According to GGA-PBEsol, V2Fe3Ni4 (space group C2/m) (remark: doubtful) has a volume per atom of 10.9 Å³/atom.
According to GGA-PBEsol, C3H9Br2ITe (space group C2/c) has a ΔH_f of -0.22 eV/atom.
At the SevenNet-0 (machine-learned potential) level, InGa4Al2As7 (space group R3m) shows a ΔH_f of -0.37 eV/atom.
At the optB88-vdW level, TiNbGe2Si2 (space group C2) (uniaxial strain ε = -1.6% along [010]) shows a volume per atom of 15.6 Å³/atom.